DFT results

According to r²SCAN on r²SCAN+rVV10 geometries, reacted MoF6 (split into F5Mo (on O and Sn) and F (on Sn)) on clean rutile-SnO<sub>2</sub>(110) slab (coverage 0.78 × 10¹⁴ cm⁻²) (remark: other products may be lower) has a vacuum level with the adsorbate relative to that of the adsorbate-free surface of 0.11 eV.

At the r²SCAN+rVV10 level, a shorted MIM capacitor with a wurtzite Al<sub>0.67</sub>Sc<sub>0.33</sub>N(0001) dielectric and Mo(110) electrodes (8 cation planes thick, ordered alloy with zigzag chains of the rarer cation, bcc Mo strained to fit the film, abrupt single-domain model, with Nb in place of the metal of the electrode's first plane at its top interface, polarized away from the top interface, at the interface that the polarization points away from) (remark: not checked against measurements) shows a surface density of contacts between the film's N and the electrode's Nb of 22.9 per nm², a d<sub>min</sub>(N_film–Nb_electrode) of 2.15 Å, an average N–Nb contact length (N in the film, Nb in the electrode) of 2.42 Å, a surface density of contacts between the film's Al and the electrode's Nb of 18.1 per nm², a d<sub>min</sub>(Al_film–Nb_electrode) of 2.76 Å and an average Al–Nb contact length (Al in the film, Nb in the electrode) of 3.05 Å.

According to HISS, the S_O defect near the amorphous HfO<sub>2</sub>/1L MoS<sub>2</sub> interface (0.9 Å into the amorphous HfO2 from interface 2, at a site bonded to 3 Hf, Fermi level at the VBM of monolayer MoS2, against orthorhombic S8 and O2 molecules) (remark: one site in one model; includes a wider rearrangement of the stack; not converged with the cell's size; an unsure charge correction; not checked against measurements) has an E<sub>form</sub>(q = +6) of -7.01 eV.

According to HSE06 on r²SCAN+rVV10 geometries, polar orthorhombic (Pca21) Hf<sub>0.75</sub>Zr<sub>0.25</sub>O<sub>2</sub> with Ga on 6.25% of the cation sites and compensating vacancies on 1.56% of the O sites (fully relaxed, single Hf<sub>23</sub>Zr<sub>7</sub>Ga<sub>2</sub>O<sub>63</sub> SQS) (remark: not checked against measurements) has a calculated energy band gap (counting any defect levels) of 5.20 eV.